We ran HSE06 on Mg5CaAs4 (space group P-3m1) and found that its theoretical energy band gap is 1.67 eV.